{"formula": "V3O5F3", "sg": "Cc, #9", "xc": "HSE06", "max abs(m) in V atomic spheres [μB]": 0.74, "max abs(m) in O atomic spheres [μB]": 0.11}
{"formula": "K2AuTeO6", "sg": "C2/m", "xc": "HSE06", "max abs(m) in O atomic spheres [μB]": 0.18, "max abs(m) in Au atomic spheres [μB]": 0.11}
{"formula": "Bi2CoGaO6", "sg": "Cm", "xc": "HSE06", "max abs(m) in Co atomic spheres [μB]": 2.83, "max abs(m) in O atomic spheres [μB]": 0.38}
{"formula": "CsFeF3", "sg": "C2/c, #15", "xc": "HSE06", "max abs(m) in Fe atomic spheres [μB]": 3.47}
{"formula": "Sr2NiTeO6", "sg": "P21/c, #14", "xc": "HSE06", "max abs(m) in Ni atomic spheres [μB]": 1.73}
{"formula": "Tl2AgBrCl3", "sg": "Amm2", "xc": "HSE06", "max abs(m) in Ag atomic spheres [μB]": 0.36, "max abs(m) in Br atomic spheres [μB]": 0.15, "max abs(m) in Cl atomic spheres [μB]": 0.12}
{"formula": "Li3MoO4", "sg": "Pmmn, #59", "xc": "HSE06", "max abs(m) in Mo atomic spheres [μB]": 0.43}
{"formula": "FeF2", "sg": "Pbca", "observed": "FeF2 (P42/mnm): ordered moment 4 μB (for Fe, 23 K)", "xc": "HSE06", "max abs(m) in Fe atomic spheres [μB]": 3.48}
{"formula": "K3CoF6", "sg": "C2/m", "xc": "HSE06", "max abs(m) in Co atomic spheres [μB]": 3.22, "max abs(m) in F atomic spheres [μB]": 0.10}
{"formula": "BaBi4Cu3O12", "sg": "Im-3, #204", "xc": "HSE06", "max abs(m) in Cu atomic spheres [μB]": 0.69}
{"formula": "Sr4FeMoO8", "sg": "C2/m, #12", "xc": "HSE06", "max abs(m) in Fe atomic spheres [μB]": 3.99, "max abs(m) in Mo atomic spheres [μB]": 0.46, "max abs(m) in O atomic spheres [μB]": 0.12}
{"formula": "Ce5PaN6", "sg": "C2/m, #12", "xc": "HSE06", "max abs(m) in Ce atomic spheres [μB]": 0.90}
{"formula": "ZnNi9O10", "sg": "P-1, #2", "xc": "HSE06", "max abs(m) in Ni atomic spheres [μB]": 1.69}
{"formula": "CoAl2Br8", "sg": "C2/m", "xc": "HSE06", "max abs(m) in Co atomic spheres [μB]": 2.68}
{"formula": "LiTiV2O6", "sg": "P1, #1", "xc": "HSE06", "max abs(m) in V atomic spheres [μB]": 1.50}
{"formula": "Zn2VO4", "sg": "C2/m, #12", "xc": "HSE06", "max abs(m) in V atomic spheres [μB]": 0.81}
{"formula": "NaAg2MnBr6", "sg": "R3, #146", "xc": "HSE06", "max abs(m) in Mn atomic spheres [μB]": 4.55, "max abs(m) in Ag atomic spheres [μB]": 0.17}
{"formula": "Pr3RuCl3", "sg": "Pnma, #62", "xc": "HSE06", "remark": "4f moments left out", "max abs(m) in Pr atomic spheres [μB]": 0.13}
{"formula": "Al2Ti7O15", "sg": "P-1", "xc": "HSE06", "max abs(m) in Ti atomic spheres [μB]": 0.64}
{"formula": "BaCaCo2Fe2O7", "sg": "P1", "xc": "HSE06", "max abs(m) in Fe atomic spheres [μB]": 3.74, "max abs(m) in Co atomic spheres [μB]": 2.44, "max abs(m) in O atomic spheres [μB]": 0.26}
{"formula": "Cs3Ti2Cl9", "sg": "P63/mmc", "xc": "HSE06", "max abs(m) in Ti atomic spheres [μB]": 0.79}
{"formula": "NiRuF6", "sg": "R-3, #148", "xc": "HSE06", "max abs(m) in Ni atomic spheres [μB]": 1.75, "max abs(m) in Ru atomic spheres [μB]": 1.22}
{"formula": "TlGaUBr6", "sg": "P-31c", "xc": "HSE06", "max abs(m) in U atomic spheres [μB]": 1.95}
{"formula": "Rb2MnO4", "sg": "Pnma, #62", "xc": "HSE06", "max abs(m) in Mn atomic spheres [μB]": 0.81}
{"formula": "ZrBr3", "sg": "P63/mcm, #193", "xc": "HSE06", "max abs(m) in Zr atomic spheres [μB]": 0.24}
{"formula": "Ba2NiTe2F2", "sg": "P-4m2, #115", "xc": "HSE06", "max abs(m) in Ni atomic spheres [μB]": 0.89}
{"formula": "K2NiCl5", "sg": "I4mm, #107", "xc": "HSE06", "max abs(m) in Ni atomic spheres [μB]": 1.03}
{"formula": "K7N12Cl", "sg": "R-3, #148", "xc": "HSE06", "max abs(m) in N atomic spheres [μB]": 0.16}
{"formula": "CoPt3O6", "sg": "Cmmm, #65", "xc": "HSE06", "max abs(m) in Co atomic spheres [μB]": 2.68}
{"formula": "CaScCr2O8", "sg": "I-4m2", "xc": "HSE06", "max abs(m) in Cr atomic spheres [μB]": 0.78}
{"formula": "trirutile CuTa2O6", "xc": "HSE06", "max abs(m) in Cu atomic spheres [μB]": 0.81}
{"formula": "Zr3SBr7", "sg": "P3m1, #156", "xc": "HSE06", "max abs(m) in Zr atomic spheres [μB]": 0.48}